{"formula": "substrate-free ZrO2 film 12 cation layers thick, cut parallel to the (010) plane of the monoclinic P21/c crystal", "case": "clean surface", "xc": "r²SCAN+rVV10", "remark": "not checked against measurements", "layer-averaged cation Bader charge (cation layer 1 from the surface, mean of top and bottom) [e]": 2.62, "layer-averaged cation Bader charge (cation layer 2 from the surface, mean of top and bottom) [e]": 2.66, "layer-averaged cation Bader charge (cation layer 3 from the surface, mean of top and bottom) [e]": 2.67, "layer-averaged cation Bader charge (cation layer 4 from the surface, mean of top and bottom) [e]": 2.67, "layer-averaged cation Bader charge (cation layer 5 from the surface, mean of top and bottom) [e]": 2.67, "layer-averaged cation Bader charge (cation layer 6 from the surface, mean of top and bottom) [e]": 2.67}
{"formula": "CH3OH* → CH3O* + H* on Mo(110) already carrying 10.7 × 10¹⁴ F adatoms/cm²", "case": "lateral cell area: 1.12 nm²", "xc": "harmonic transition-state theory on optB88-vdW//rev-vdW-DF2", "remark": "the same calculation in rev-vdW-DF2 missed its lab check on clean surfaces' barriers; the layer rearranges into a lower form than its reference; the layer has a lower arrangement that the search missed; the barrier may be too high, as the path starts above the reactants' lowest state; counts from the reactant's rearranged layer; the top may be too high, as its layer is in a higher form than the reactant's", "log10 of the forward rate constant in s⁻¹ at 200 °C": 6.5, "log10 of the forward rate constant in s⁻¹ at 300 °C": 7.7, "log10 of the forward rate constant in s⁻¹ at 400 °C": 8.5}
{"formula": "Ba-doped tetragonal (P42/nmc) ZrO2 with Ba on 3.12% of cation sites and compensating vacancies on 1.56% of O sites", "case": "in-plane cell vectors of the polar phase's (001) plane scaled by -1% biaxial strain, own orientation of lowest energy, one special quasi-random Zr31BaO63 cell", "xc": "r²SCAN", "remark": "not checked against measurements", "short lattice constant of the pseudocubic cell [Å]": 5.024, "intermediate pseudocubic lattice parameter [Å]": 5.146, "longest pseudocubic axis [Å]": 5.255}
{"formula": "gas-phase encounter complex of Al(CH3)3 and Si(OH)(OSiH3)3 leading to Al(CH3)2(OH) and Si(CH3)(OSiH3)3", "case": "singlet; second reactant: a molecular model of a lone silanol; surface modeled: silica", "xc": "ωB97M-V//ωB97X-D3(BJ)", "remark": "not checked against measurements", "H_rel (298 K, separated reactants as zero) [kJ/mol]": -75.4}
{"formula": "titanium diboride (TiB2)", "sg": "P6/mmm", "case": "Ru-on-B substitution", "xc": "r²SCAN", "partial charge on ruthenium from Bader analysis [e]": -1.25, "atomic magnetic moment of ruthenium [μ_B]": 0.0, "Ω_rel [Å^3]": 16.9, "minimum Ru-B distance [Å]": 1.96, "minimum Ru-Ti distance [Å]": 2.47}
{"formula": "dissociative electron ionisation of isolated Mo(PH3) (products: Mo⁺, PH3, 2 e⁻)", "xc": "ωB97M-V//ωB97X-D3(BJ)", "remark": "not checked against measurements; a species has a lower, rearranged form", "thermochemical threshold at 0 K [eV]": 7.04}
{"formula": "Co–Sb pair (neutral atoms, isolated)", "case": "lowest-energy state found, zero impact parameter, as a function of c.m. collision energy", "xc": "scalar-relativistic Hartree-Fock", "remark": "not checked against measurements", "minimum interatomic separation R_min in a collision at 3000 eV [Å]": 0.4465}
{"formula": "Ta", "sg": "Im-3m", "case": "(9 9 -2) surface, unreconstructed, vicinal to (110)", "xc": "GGA-PBEsol", "remark": "not checked against measurements", "surface energy γ [J/m2]": 2.77}
{"formula": "surface reaction CH2CCHCH* → CH2CCHC* + H* on the Si-terminated PtSi(011) surface (axes b < a < c)", "xc": "optB88-vdW//rev-vdW-DF2", "remark": "the same calculation in rev-vdW-DF2 missed its lab check", "forward activation barrier from the adsorbed reactant [eV]": 2.39}
{"formula": "gas-phase reaction MnBr(CO)5 → MnBr(CO)4 + CO", "xc": "a collision-limit estimate on CCSD(T)//PBE0-D3(BJ)", "remark": "not checked against measurements", "log10(k∞,max/s⁻¹) at 200 °C": 5.3, "log10(k∞,max/s⁻¹) at 300 °C": 7.6, "log10(k∞,max/s⁻¹) at 400 °C": 9.2}
{"formula": "aqueous species C2H4N4", "case": "singlet, protonated at ring N; ligand, in any protonation state: 3-amino-1,2,4-triazole", "xc": "ωB97M-V/SMD//B3LYP-D4 with 12 explicit outer waters", "mean total intrinsic atomic orbital (IAO) charge of the outer-shell waters [e]": -0.13}
{"formula": "gas-phase ion-pair formation e⁻ + La(vinyl)Cl2 → LaCl2⁺ + C2H3⁻ + e⁻", "xc": "CCSD(T)//ωB97X-D3(BJ)", "remark": "not checked against measurements", "thermochemical threshold at 0 K [eV]": 8.71}
{"formula": "substrate-free HfO2 film 6 cation layers thick, cut parallel to the (010) plane of the monoclinic P21/c crystal", "case": "HCl coverage of 2 per 26 Å² on each side", "xc": "HSE06 on r²SCAN+rVV10 geometries", "remark": "not checked against measurements; sensitive to the arrangement of H; the k-mesh can miss a band edge", "bulk-referenced electron affinity (average of the two surfaces) [eV]": 3.53}
{"formula": "reaction H2O + Si(OH)3(AsH2) → Si(OH)4 + AsH3 in aqueous solution", "case": "undissociated solutes at 1 mol L⁻¹ in pure water, no explicit solvent molecules", "xc": "LC-ωPBE-D3(BJ)/SMD//B3LYP-D4", "remark": "checked against only a few measurements", "ΔG_rxn at 25 °C [kJ/mol]": -84.3}
{"formula": "non-crystalline In-Zn oxide of metal composition In:Zn = 1:2", "case": "Zn atom (neighbours O at 1.85, 1.88 and 1.95 Å; nearest metal Zn at 2.90 Å; 2.43 Å from the defect) at an O vacancy (charge +2; the missing O was bonded to 2 In and 2 Zn; nearest metals In at 2.2 Å, Zn at 2.3 Å, Zn at 2.4 Å, In at 2.6 Å and Zn at 3.4 Å)", "xc": "r²SCAN", "remark": "such values missed their lab check; a learned potential made the glass; includes a lasting rearrangement of the glass", "⁶⁷Zn NMR quadrupolar coupling parameter C_Q [MHz]": 53.5, "η (EFG)": 0.45}
{"formula": "aqueous cleavage of the Si-Si bond of SiH3-SiH3 (a cluster model of silicon) by HF with H3O⁺", "case": "3 additional explicit water molecules, 1 M preassociated etchant, direct pathway without adduct formation", "xc": "ωB97M-V/SMD//B3LYP-D4", "remark": "this method missed its lab check", "overall free-energy barrier ΔG‡ (25 °C, largest climb from the reactants or any earlier minimum) [kJ/mol]": 134.5, "log10 of the pseudo-first-order Eyring rate constant per bond in s⁻¹ at 25 °C and 1 mol/L preassociated etchant": -10.8}
{"formula": "HCOOH on Si0.5Ge0.5(100)-(2×1):Cl, one Cl on every dimer atom", "case": "molecular adsorption, coverage 0.82 nm⁻²", "xc": "rev-vdW-DF2//r²SCAN+rVV10", "remark": "not checked against measurements; one random arrangement of the alloy", "adsorption energy (negative if bound) [eV]": -0.39}
{"formula": "3C-SiC", "sg": "F-43m", "case": "Ca on Si's site, charge -1, 1 unpaired electron", "xc": "r²SCAN", "off-center displacement of Ca [Å]": 0.15}
{"formula": "In-Ga-Zn oxide (amorphous, 2:2:1 metal atomic ratio)", "case": "O atom (bonded to 2 In, 1 Ga and 1 Zn at 1.87 to 2.37 Å), quenched, defect-free, sample ID 8", "xc": "r²SCAN with semicore states", "remark": "such values missed their lab check; a learned potential made the glass", "¹⁷O C_Q [MHz]": 1.43}
{"formula": "reaction RhH(PF3)4(g) + SiCl4(g) + 3/2 H2(g) → RhSi(s) + 4 PF3(g) + 4 HCl(g)", "xc": "ωB97M(2) with measured sublimation enthalpies and rev-vdW-DF2's formation energy of the solid", "remark": "the same calculation in ωB97M-V missed its lab check", "ΔHr at 298 K [eV]": 3.46}
{"formula": "the gas-phase ion-pair formation e⁻ + SOI2 → SI2⁺ + O⁻ + e⁻", "xc": "PBE0-D3(BJ)//ωB97X-D3(BJ)", "remark": "not checked against measurements", "thermochemical threshold at 0 K [eV]": 11.08}
{"formula": "bare CoSi2(111), ending in a Si-Co-Si trilayer", "case": "surface Si atom (bonded to 3 Co and 3 Si, and to C of the adsorbate; level with the adsorbate-free surface's top heavy atom) beside intact adsorbed CH2, coverage 0.91 per nm²", "xc": "r²SCAN+rVV10", "smallest bonded Si–Co distance [Å]": 2.26, "longest Si–Co bond length [Å]": 2.34, "shortest Si–Si bond length [Å]": 2.59, "largest bond length d(Si–Si) [Å]": 2.61, "Si–C bond length to the adsorbate [Å]": 1.83}
{"formula": "wurtzite AlN with Ca on 25% of the cation sites and Si on 25% of the cation sites", "case": "stress-free, one quasi-random Al24Ca12Si12N48 cell, single domain", "xc": "GGA-PBEsol", "remark": "not checked against measurements; functionals disagree widely", "33 component of the piezoelectric stress tensor e [C/m2]": 1.34}
{"formula": "gallium nitride (GaN)", "sg": "P63mc", "case": "decohesion between adjacent (10-10) planes, wurtzite-type, cleavage plane between layers spaced 1.84 Å apart, exposing gallium and nitrogen on each face", "xc": "HSE06 on r²SCAN geometries", "remark": "not checked against measurements", "relaxed work of separation W_sep in the 1×1 surface cell (both surfaces combined) [J/m2]": 3.57}
{"formula": "adlayer of ScCp on Al/Sc-terminated Al3Sc(111)", "case": "lateral cell area: 2.03 nm²", "xc": "r²SCAN+rVV10//rev-vdW-DF2", "remark": "not checked against measurements; may be too high, as it was run without spin", "adlayer formation energy per adsorbate at 3.4/nm², with bulk Sc, gaseous CH4 and gaseous H2 as reference states [eV]": 4.08, "adlayer formation energy per adsorbate at 3.9/nm², with bulk Sc, gaseous CH4 and gaseous H2 as reference states [eV]": 4.18, "adlayer formation energy per adsorbate at 4.4/nm², with bulk Sc, gaseous CH4 and gaseous H2 as reference states [eV]": 4.28}
{"formula": "gaseous SiF3(acac)⁻", "case": "doublet, anion of: (acetylacetonato)trifluorosilane", "xc": "ωB97X-D3(BJ)", "shortest Si–F bond length (central atom to ligand) [Å]": 1.634, "longest Si–F distance from the central atom to a ligand [Å]": 1.671, "shortest Si–O bond length (central atom to ligand) [Å]": 1.691, "longest Si–O distance from the central atom to a ligand [Å]": 1.771, "F-Si-F bond angle (min.) [degrees]": 89, "largest F–Si–F bond angle [degrees]": 119}
{"formula": "platinum (Pt)", "sg": "Fm-3m", "case": "F bound to a monovacancy, vacancy creation plus F insertion from a F2 gas reservoir, F–Pt coordination number 12", "xc": "PBEsol on rescaled r²SCAN geometries", "remark": "not checked against measurements; run without spin, though r2SCAN would give the crystal moments", "solution energy without ZPE correction [eV]": 0.61, "solution energy with zero-point vibrational energy (ZPVE) evaluated at the r2SCAN level [eV]": 0.60}
{"formula": "amorphous InGaZnO4 (cooled at 270 K/ps)", "case": "O atom (bonded to 1 In, 1 Ga and 1 Zn; 3.41 Å from the defect) at interstitial H (charge -1; as a hydroxyl; nearest metals Ga at 2.4 Å, In at 2.5 Å, Zn at 2.6 Å, In at 2.7 Å and Zn at 2.7 Å)", "xc": "LAK on r²SCAN geometries", "remark": "such values missed their lab check; a learned potential made the glass; it may ionize in a larger cell; metals trap two of the electrons, and in HSE06 such forms are almost never as stable as charge +1; includes a lasting rearrangement of the glass; the sign means little, as η is near 1", "¹⁷O C_Q [MHz]": 3.21}
{"formula": "the gas-phase dissociation C3F8 → i-C3F7 + F", "case": "parent molecule: octafluoropropane", "xc": "ωB97M-V//ωB97X-D3(BJ)", "remark": "not checked against measurements", "bond dissociation energy at 0 K [eV]": 5.00}
{"formula": "Si nitride Si-N scission by HF (Si(NHSiH3)2(OH)-NHSiH3 cluster, aqueous phase)", "case": "associative pathway, 3 additional explicit waters, etchant concentration 1 mol/L", "xc": "ωB97M-V/SMD//B3LYP-D4", "remark": "this method missed its lab check", "Gibbs free energy of the reactant complex relative to the separated reactants at 25 °C [kJ/mol]": 32.5, "Gibbs free energy of the first transition state (Si-F bond formation) relative to the separated reactants at 25 °C [kJ/mol]": 45.4, "Gibbs free energy of the first intermediate (adduct) relative to the separated reactants at 25 °C [kJ/mol]": -8.1, "second-intermediate free energy referenced to the free reactants (adduct, 25 °C) [kJ/mol]": -4.8, "Gibbs energy of the Si–N cleavage transition state (TS2) at 25 °C measured from the reactants at infinite separation [kJ/mol]": 2.5, "Gibbs free energy of the product complex relative to the separated reactants at 25 °C [kJ/mol]": -25.4}
{"formula": "the gas-phase dissociative ionization e⁻ + MoSCl3 → MoCl3 + S⁺ + 2 e⁻", "xc": "r²SCAN-D4//ωB97X-D3(BJ)", "remark": "not checked against measurements", "thermochemical threshold at 0 K [eV]": 14.70}
{"formula": "perovskite superlattice with SrTiO3 and BaTiO3 layered parallel to the (001) plane", "case": "3 and 1 cation planes in turn, stress-free, space group Pc, pseudocubic axes a ≤ b, single domain at 0 K and fixed strain", "xc": "GGA-PBEsol", "remark": "the same calculation in r2SCAN+rVV10 missed its lab check; a very soft mode makes the permittivity uncertain normal to the layers; functionals disagree over twofold along one direction; the cell is polar, so this may be a frozen ferroelectric's response; omits the quantum motion that keeps real SrTiO3 non-polar", "directionally averaged static relative permittivity εr": 173, "out-of-plane εs": 187, "static dielectric constant ε0 in the a direction": 166, "b-axis static k value": 166, "total (ionic + electronic) dielectric constant in the c direction": 187}